Simulation summary

formula, space group, functional, remark, enthalpy of formation [eV/atom]
CoNi3Cu3, R3m, DFT (r2SCAN), -, 0.03
Fe2CuAl3, #123, DFT (r2SCAN), doubtful, -0.19
FeCo8Ni3, #162, hybrid DFT (HSE06), doubtful: it includes the strain energy of another functional's geometry, -0.09
MgCuZn2Se4, I-42m, DFT (r2SCAN), -, -0.77
Rh5InAl4, #123, vdW-DF3-opt2, doubtful: it includes the strain energy of another functional's geometry, -0.94
Pd2Ni5, R-3m, MACE-MPA-0 (machine-learned potential), -, 0.08
AgZn2, #194, hybrid DFT (HSE06), -, -0.04
Mn5ZnGa4, P4/mmm, PET-OMat-S (machine-learned potential), -, -0.12